| Formula | Method | Remark | Migration barrier of the Ir vacancy [eV] | Migration barrier of the Ir self-interstitial [eV] |
|---|---|---|---|---|
| Ir self-diffusion in bulk fcc Ir | RPBE | the same calculation in r2SCAN missed its lab check | 2.49 | 0.10 |